When the initial uptake of tricarbonyl(trimethylenemethane)ruthenium after the inhibitor hexafluoroacetylacetone (enol) (100 Pa; a full layer wherever it stays) on bare TiN(100) versus amorphous SiO$_{2}$ with 4.1 OH per nm² (precursor at 10 Pa) is calculated with transition-state theory on r2SCAN+rVV10 (no better than guessing on published processes) (remark: this method missed its lab check on sticking probabilities; first steps on ideal surfaces, not a film's selectivity; one patch of a glass that a learned potential made; the reference surface relaxed to a lower form; the slab has a lower form; this approach missed its lab check on selectivity; uptake on TiN(100) may be too low), the log10 of the uptake rate ratio, TiN(100) versus SiO$_{2}$, 150 °C is -37.4.